Calculated properties

At the PBEsol on HSE06 geometries level, Ga on In's site next to Ga on In's site in bixbyite In2O3 in Ia-3 (charge +1, spin 1/2, on the In site with 6 O at a mean 2.18 Å and the In site with 6 O at a mean 2.19 Å, about C1 symmetry, nucleus: In with 6 O at 2.13 to 2.21 Å, 2.19 Å from the atom with the most spin) shows a C<sub>Q</sub>(¹¹⁵In) of -86.5 MHz and a site spin magnetisation (Voronoi-cell integration) of -0.007 electrons.